| Formula | Symmetry | Case | Functional | Remark | Electron affinity [eV] |
|---|---|---|---|---|---|
| (100) Zn3Cd2Se4Te surface | Imm2 | 8.5 Å thick layer | LAK | - | 3.83 |
| (001) alpha-PbO2-type germanium(IV) oxide surface | Pbcn | 4.8 Å thick layer | HSE06@PBE | - | 4.33 |
| Ga2SeS | P3m1 | nanosheet, 3-layer | PBE+D3 | doubtful | 4.51 |
| (010) ZnHgBeTe3 surface | Cm | 4.3 Å thick layer | HSE06@PBE | - | 3.09 |